Simulation summary

transition-state theory on r2SCAN+rVV10 run on pristine W(110), reaction [C5H14NSi]* + Hf(NEtMe)4 → NEtMe* + [C5H14NSi]Hf(NEtMe)3* (Hf(NEtMe)4 = tetrakis(ethylmethylamido)hafnium) at a full inhibitor layer of (dimethylamino)trimethylsilane (bound by SiMe3(NMe2) → SiC5H14N* + ½ H2; 2.0 per nm²), 1.48 nm² surface unit cell, gas-phase pressure of 10 Pa (remark: not checked against measurements; from a constrained structure, not a true saddle; with estimated vibrations) finished: log10 of the prefactor of the reaction from the adsorbed state in s⁻¹ (250 °C) = 9.4, log10 of the rate constant of the reaction from the adsorbed state in s⁻¹ (250 °C) = -13.0
transition-state theory on r2SCAN+rVV10 run on amorphous SiO2 surface bearing 4.1 OH groups per nm², reaction O-H* + Hf(MeCp)2Me(OMe) → O-Hf(MeCp)2(OMe)* + CH4 (Hf(MeCp)2Me(OMe) = methoxo(methyl)bis(methylcyclopentadienyl)hafnium) at a full inhibitor layer of (dimethylamino)trimethylsilane (bound by SiMe3(NMe2) + H* → SiC3H9* + C2H7N; 2.8 per nm²), 1.45 nm² surface unit cell, gas-phase pressure of 10 Pa (remark: not checked against measurements; a structure isn't fully relaxed; from a constrained structure, not a true saddle; one patch of a glass that a learned potential made; the slab has a lower form; with estimated vibrations) finished: log10 of the prefactor of the reaction from the adsorbed state in s⁻¹ (250 °C) = 11.2, log10 of the rate constant of the reaction from the adsorbed state in s⁻¹ (250 °C) = -21.6
transition-state theory on r2SCAN+rVV10 run on amorphous HfO2 surface bearing 6.7 OH groups per nm², reaction Hf(NMe2)4 → HfC8H24N4(H)* (in which the surface's O-H bond parts, with what it took from the surface in brackets; Hf(NMe2)4 = tetrakis(dimethylamido)hafnium) at a full inhibitor layer of butylphosphonic acid (bound by BuPO3H2 + OH* → PC4H10O3* + H2O; 3.3 per nm²), less one molecule per cell,, 1.19 nm² surface unit cell, gas-phase pressure of 10 Pa (remark: not checked against measurements; from a constrained structure, not a true saddle; one patch of a glass that a learned potential made; with estimated vibrations) finished: log10 of the prefactor of the reaction from the adsorbed state in s⁻¹ (250 °C) = 9.9, log10 of the rate constant of the reaction from the adsorbed state in s⁻¹ (250 °C) = 9.5
transition-state theory on r2SCAN+rVV10 run on amorphous WO3, OH coverage 4.1 nm⁻² (native WOx model), reaction Hf(NMe2)4 → HfC8H24N4(H2)* (in which the surface's O-H bond parts, with what it took from the surface in brackets; Hf(NMe2)4 = tetrakis(dimethylamido)hafnium) at a full inhibitor layer of (dimethylamino)trimethylsilane (bound by SiMe3(NMe2) + H* → SiC3H9* + C2H7N; 2.7 per nm²), 1.46 nm² surface unit cell, gas-phase pressure of 10 Pa (remark: not checked against measurements; a higher saddle may lie on the way; from a constrained structure, not a true saddle; one patch of a glass that a learned potential made; with estimated vibrations) finished: log10 of the prefactor of the reaction from the adsorbed state in s⁻¹ (250 °C) = 9.6, log10 of the rate constant of the reaction from the adsorbed state in s⁻¹ (250 °C) = -18.4